Calculated properties

Within DFT (LDA), MgCdC2N4 [R-3m, #166] (1 + 1 superlattice) is found to have an electron effective mass of 0.86 m₀.

Within DFT (PBEsol), CsInI2 [R-3m, #166] is found to have a formation energy per atom of -1.1 eV per atom.

δ′-NbN [P63/mmc, #194] (-0.8% uniaxial strain along [0001]) was studied in hybrid DFT (HSE06), where its electronic density of states near the Fermi level (within about 0.2 eV) equals 0.130 states/eV per atom, its strain energy per atom equals 1.396 meV per atom and its applied uniaxial stress (σ > 0 for tension) equals -5.382 GPa.

BaGeF4 [Amm2, #38] was studied in DFT (PBEsol) (remark: doubtful), where its hole effective mass m_h* harmonically averaged over directions equals 2.538 m₀.